Simulation summary

AlInPSb (Cm) by r²SCAN (remark: doubtful) => conduction-band effective mass 0.12 m_0
Al₅AsSb₄ (R3m) by r²SCAN => conduction-band effective mass 0.15 m_0
AsGeK (P3m1) by r²SCAN => conduction-band effective mass 0.11 m_0
CaMg2In2N4 (Cm) by GGA-PBEsol => conduction-band effective mass 0.13 m_0
Al4P3N (R3m) by r2SCAN-L => conduction-band effective mass 0.23 m_0
HfO₈SiTi₂ (Cmm2) by DFT-LDA => conduction-band effective mass 1.28 m_0
BaFMgN (P4/nmm) by TASK => conduction-band effective mass 0.77 m_0
Ag2CdGeSeTe3 (Cm) by HSE => conduction-band effective mass 0.08 m_0